DFT results

r2SCAN with spin–orbit coupling run on ZnSnAsP [#9], p-type conduction (remark: The undoped crystal's own electrons and holes change the coefficient by 10 μV/K or more up to 10¹⁸ per cm³ at 900 K, and the second set's often at heavier doping and lower temperature too. Those values hang on the gap, and on giving electrons and holes the same relaxation time. r2SCAN usually makes a gap too narrow. HSE06 gives these bands a gap of 1.14 eV) finished: 900 K Seebeck coefficient when doped to 1e+18 carriers per cubic centimeter = 494 uV/K, 900 K Seebeck coefficient when doped to 1e+19 carriers per cubic centimeter = 446 uV/K, 900 K Seebeck coefficient when doped to 1e+20 carriers per cubic centimeter = 261 uV/K, 900 K Seebeck coefficient when doped to 1e+21 carriers per cubic centimeter = 111 uV/K
HSE06 with spin–orbit coupling run on Ba2PbUO6 [#225], conduction-band electrons (remark: The electrons are so heavy that they may hop rather than move in bands, which the calculation assumes) finished: (S²σ/τ)_max at room temperature = 0.87 ×10¹⁰ W/(m K² s), (S²σ/τ)_max at T = 600 K = 4.1 ×10¹⁰ W/(m K² s), (S²σ/τ)_max at T = 900 K = 9.5 ×10¹⁰ W/(m K² s)
r2SCAN+rVV10 and r2SCAN run on Sr4SbAsO [#107] (remark: signs depend on the cell's orientation) finished: piezoelectric coefficient d15 = -0.1 pC/N, piezoelectric coefficient d31 = -3.1 pC/N, piezoelectric coefficient d33 = 11.7 pC/N
r2SCAN meta-GGA run on HoCuS2 [#62], at 300 K finished: lattice thermal conductivity (κ_l) along [100] = 2.0 W m⁻¹ K⁻¹, LTC along the b-axis = 2.6 W m⁻¹ K⁻¹, phonon thermal conductivity parallel to c = 1.8 W m⁻¹ K⁻¹